DFT results

NiCu3Ag3Zn [No. 38] was studied in DFT-LDA (remark: doubtful: it includes the strain energy of another functional's geometry), where its ΔE_mix vs. P4/mmm NiCu6Zn and P4/mmm NiAg6Zn equals 66.73 meV/atom.